Simulation summary

Q: What does r2SCAN give for Sn at the Σ13 (510)[001] symmetric tilt grain boundary in bcc Mo (one solute atom per 0.76 nm²) (remark: not checked against measurements)?
A: The energy change on moving the solute from a substitutional site in bulk Mo to the free-surface site where cleavage leaves it is -2.84 eV.